{"compound": "CsNa2TlF6", "space_group": "R3, rhombohedral", "method": "r2SCAN", "formation energy [eV per atom]": -2.6}
{"compound": "LiTlReBr6", "space_group": "P-31c, trigonal", "method": "r2SCAN+rVV10 shifted to the HSE06 gap", "calculated onset above band gap [eV]": 0.09, "onset of direct absorption at 10 per μm [eV]": 2.74, "direct absorption at 589 nm [per μm]": 0.00, "efficiency of an ideal solar cell 0.5 μm thick by direct absorption [%]": 10.9}
{"compound": "SrCoNi", "space_group": "Imma, orthorhombic", "method": "r2SCAN", "width of hyperbolic range [eV]": 0.00, "mean interband ε2 from 800 to 2500 nm": 33}
{"compound": "Na2YPuO6", "space_group": "R3", "method": "r2SCAN", "formation energy [eV per atom]": -2.7}
{"compound": "Sc2Pd2Al", "space_group": "Immm", "method": "r2SCAN", "mean Bader basin volume (Sc) [Å³]": 11.7, "mean Bader basin volume (Pd) [Å³]": 27.0, "mean Bader basin volume (Al) [Å³]": 13.8}
{"compound": "Ba2Pt3", "space_group": "Cmce, orthorhombic", "method": "r2SCAN", "wavelength (dip in reflectance) [nm]": 620, "reflectance (dip in reflectance) [%]": 42}
{"compound": "NiPt3Ge2", "space_group": "Ibam, orthorhombic", "method": "r2SCAN", "permittivity at 633 nm (ε1)": -0.57, "permittivity at 633 nm (ε2)": 20}
{"compound": "SrPdPtGa2", "space_group": "P4/nmm, tetragonal", "method": "r2SCAN", "elastic constant (C11) [GPa]": 136, "elastic constant (C12) [GPa]": 67.6, "elastic constant (C13) [GPa]": 89.4, "elastic constant (C33) [GPa]": 125, "elastic constant (C44) [GPa]": 33.7, "elastic constant (C66) [GPa]": 10.6}
{"compound": "PtC4N2H16Cl6", "space_group": "Immm, orthorhombic", "method": "r2SCAN+rVV10", "electron density of states mass [m_e]": 4.8, "effective density of conduction states at 300 K [per cm³]": 2.7e+20, "distance to the next conduction band [eV]": 0.15, "hole mass [m_e]": 5.9, "hole density of states mass [m_e]": 11, "effective density of valence states at 300 K [per cm³]": 9.6e+20}
{"compound": "Ho2Co12P7", "space_group": "P-6, hexagonal", "method": "r2SCAN", "mean Bader charge (Ho) [e]": 1.63, "mean Bader charge (Co) [e]": 0.12, "mean Bader charge (P) [e]": -0.67}
{"compound": "CsRbNaBi", "space_group": "P6_3mc, hexagonal", "method": "r2SCAN+rVV10", "quadrupole coupling size (Rb) [MHz]": 2.00, "highest NQR line (Rb) [MHz]": 1.00, "field gradient Vzz (Na) [×10²¹ V/m²]": 1.64, "field gradient's asymmetry (Na)": 0.00, "quadrupole coupling size (Na) [MHz]": 4.14, "highest NQR line (Na) [MHz]": 2.07}
{"compound": "ZnTe2O5", "space_group": "Pbcn, orthorhombic", "method": "HSE06", "calculated least direct gap [eV]": 3.34, "calculated band gap with spin-orbit coupling [eV]": 3.30, "calculated least direct gap with spin-orbit coupling [eV]": 3.30}
{"compound": "Zr3NbN", "space_group": "Pm-3m, cubic", "method": "r2SCAN", "colour CIELAB (L*)": 79, "colour CIELAB (a*)": 3, "colour CIELAB (b*)": 1, "colour CIELAB (C*)": 3}
{"compound": "ScTe", "space_group": "P4/nmm, tetragonal", "method": "r2SCAN+rVV10", "unscreened plasma energy of free electrons [eV]": 3.57, "least unscreened plasma energy over polarisations [eV]": 1.73, "lowest plasmon [eV]": 16.82, "sunlight absorbed by an opaque piece [%]": 60, "daylight through a 10 nm film [%]": 65, "width of hyperbolic range [eV]": 0.47}
{"compound": "La3AuN", "space_group": "Cmcm, orthorhombic", "method": "r2SCAN+rVV10", "electrons per atom (filled shells, La 5d)": 2.0, "band centre from the Fermi level (filled shells, La 5d) [eV]": -1.88, "electrons per atom (filled shells, La 4f)": 0.2, "band centre from the Fermi level (filled shells, La 4f) [eV]": -2.05, "electrons per atom (filled shells, Au 5d)": 9.5, "band centre from the Fermi level (filled shells, Au 5d) [eV]": -5.05}
{"compound": "SrSn(AsO4)2", "space_group": "C2/m, monoclinic", "method": "r2SCAN", "elastic constant (C11) [GPa]": 83.2, "elastic constant (C12) [GPa]": 41.9, "elastic constant (C13) [GPa]": 27.5, "elastic constant (C22) [GPa]": 197, "elastic constant (C23) [GPa]": 55.3, "elastic constant (C33) [GPa]": 112}
{"compound": "ScRhIrGa", "space_group": "F-43m, cubic", "method": "r2SCAN", "colour CIELAB (L*)": 75, "colour CIELAB (a*)": 8, "colour CIELAB (b*)": 6, "colour CIELAB (C*)": 10}
{"compound": "LaIrAs", "space_group": "P63/mmc", "method": "r2SCAN", "states at the Fermi level per eV per atom of its element (La 5d)": 0.53, "states at the Fermi level per eV per atom of its element (La 4f)": 0.13, "states at the Fermi level per eV per atom of its element (Ir 5d)": 1.32, "states at the Fermi level per eV per atom of its element (As 4s)": 0.026, "states at the Fermi level per eV per atom of its element (As 4p)": 0.77}
{"compound": "Zr3Te2", "space_group": "I4/mmm, tetragonal", "method": "HSE06", "calculated band gap [eV]": 0.0}
{"compound": "MgBe13", "space_group": "Fm-3c", "method": "r2SCAN", "interband ε2 (0.5 eV)": 14, "interband ε2 (0.75 eV)": 15, "interband ε2 (1 eV)": 16, "interband ε2 (1.25 eV)": 17, "interband ε2 (1.5 eV)": 25, "interband ε2 (2 eV)": 33}
{"compound": "Hf2PdSb3", "space_group": "P-4m2", "system": "121Sb Mössbauer spectrum", "method": "r2SCAN", "mean isomer shift against InSb [mm/s]": 0.73}
{"compound": "Rh2PdSn2", "space_group": "P4/mbm", "method": "r2SCAN", "electrons per atom (filled shells, Rh 4d)": 8.5, "band centre from the Fermi level (filled shells, Rh 4d) [eV]": -2.53, "electrons per atom (filled shells, Pd 4d)": 9.4, "band centre from the Fermi level (filled shells, Pd 4d) [eV]": -2.28, "electrons per atom (filled shells, Sn 5s)": 1.3, "band centre from the Fermi level (filled shells, Sn 5s) [eV]": -8.46}
{"compound": "LaNi2GaP", "space_group": "P4/nmm, tetragonal", "method": "r2SCAN", "states at the Fermi level per eV per atom of its element (La 5d)": 0.56, "states at the Fermi level per eV per atom of its element (La 4f)": 0.086, "states at the Fermi level per eV per atom of its element (Ni 3d)": 0.61, "states at the Fermi level per eV per atom of its element (Ga 4s)": 0.032, "states at the Fermi level per eV per atom of its element (Ga 4p)": 0.41, "states at the Fermi level per eV per atom of its element (P 3p)": 0.35}
{"compound": "Ba2Pt6SnB", "space_group": "R-3m, rhombohedral", "method": "r2SCAN", "mean Bader charge (Ba) [e]": 1.32, "mean Bader charge (Pt) [e]": -0.59, "mean Bader charge (Sn) [e]": 0.64, "mean Bader charge (B) [e]": 0.26}